Calculated properties

At the optB88-vdW//rev-vdW-DF2 level, the reaction Al(hfac)(CH3)2* → Al(hfac)(CH3)* + CH3* on Al/Cu-terminated θ-CuAl2(101) (hfac: hexafluoroacetylacetonate) (remark: the same calculation in rev-vdW-DF2 missed its lab check; the barrier may be far too high, as the top wasn't joined to the reactant; no saddle, as the path falls straight to the products) shows a forward barrier on the proposed reaction coordinate, measured from the adsorbed reactant of 0.96 eV and an energy of the highest point on the proposed path relative to the gas-phase reactant of -1.02 eV.
According to RPBE//rev-vdW-DF2, surface reaction Ir(CH3C(O)CHC(CH2)O)(CO)2* = Ir(CO)2* + CH3C(O)CHC(CH2)O* at Ir(100) (remark: no saddle was found on the path) has a forward barrier on the proposed reaction coordinate, measured from the adsorbed reactant of 0.45 eV.
According to RPBE//rev-vdW-DF2, the surface step Mo(PF3)2* → Mo(PF3)* + PF3* on molybdenum/silicon-terminated tetragonal MoSi2(110) (remark: a ligand is bound by another atom than usual; no saddle was found on the path) has a forward barrier on the proposed reaction coordinate, measured from the adsorbed reactant of 0.08 eV.